DFT results

According to PBE0-D3(BJ)//ωB97X-D3(BJ), the formation of the SbClI⁺/Cl⁻ ion pair in electron collisions with free SbCl2I molecules (remark: not checked against measurements) has a thermochemical threshold energy at 0 K of 7.79 eV. At the CCSD(T)//ωB97X-D3(BJ) level, the gas-phase dissociative ionization e⁻ + BEtCl2 → BCl2 + C2H5⁺ + 2 e⁻ (remark: not checked against measurements) shows a thermochemical threshold energy at 0 K of 12.47 eV. At the B2GP-PLYP-D3(BJ)//ωB97X-D3(BJ) level, the gas-phase dissociative ionization e⁻ + Zr(NH2)(NMe2) → Zr(NH2) + NMe2⁺ + 2 e⁻ (remark: not checked against measurements; a ground state's spin is unsure; spin-contaminated; the ion is taken intact, though it has a lower isomer) shows a thermochemical threshold energy at 0 K of 12.67 eV. According to B2GP-PLYP-D3(BJ)//ωB97X-D3(BJ), the process GeF4(PH3)(g) + e⁻ → GeF3(PH3)(g) + F⁺(g) + 2e⁻ (remark: not checked against measurements) has a thermochemical threshold energy at 0 K of 22.47 eV. At the PBE0-D3(BJ)//ωB97X-D3(BJ) level, the gas-phase dissociative electron attachment e⁻ + SiMe2I → SiMe2 + I⁻ (remark: not checked against measurements) shows a thermochemical threshold energy at 0 K of -0.37 eV. According to PBE0-D3(BJ)//ωB97X-D3(BJ), the gas-phase dissociative ionization e⁻ + SiMe3(dmp) → SiMe3 + dmp⁺ (rearranged) + 2 e⁻ (dmp: 3-dimethylaminopropyl) (remark: not checked against measurements) has a thermochemical threshold energy at 0 K of 8.68 eV. According to CCSD(T)//ωB97X-D3(BJ), ZrOI⁺ formation from gas-phase ZrOI2 (e⁻ + ZrOI2 → ZrOI⁺ + I + 2e⁻) (remark: not checked against measurements; includes a large, rough spin-orbit shift) has a thermochemical threshold energy at 0 K of 10.66 eV. According to ωB97M-V//ωB97X-D3(BJ), the gas-phase dissociative ionization e⁻ + CuCl(SMe2) → Cu(SMe2)⁺ + Cl + 2 e⁻ (remark: not checked against measurements) has a thermochemical threshold energy at 0 K of 10.53 eV. At the B2GP-PLYP-D3(BJ)//ωB97X-D3(BJ) level, the gas-phase ion-pair formation e⁻ + SeH(OEt) → Se(OEt)⁺ + H⁻ + e⁻ (remark: not checked against measurements) shows a thermochemical threshold energy at 0 K of 10.82 eV. At the ωB97M-V//ωB97X-D3(BJ) level, the gas-phase dissociative electron attachment e⁻ + tBuF → tBu + F⁻ (parent molecule: tert-butyl fluoride) (remark: not checked against measurements) shows a thermochemical threshold energy at 0 K of 1.64 eV. At the ωB97M-V//ωB97X-D3(BJ) level, the process WF2Cl4(g) + e⁻ → WFCl4(g) + F⁺(g) + 2e⁻ (remark: not checked against measurements) shows a thermochemical threshold energy at 0 K of 21.18 eV. At the CCSD(T)//ωB97X-D3(BJ) level, the gas-phase dissociative ionization e⁻ + SiMe → Si⁺ + CH3 + 2 e⁻ (remark: not checked against measurements) shows a thermochemical threshold energy at 0 K of 11.04 eV.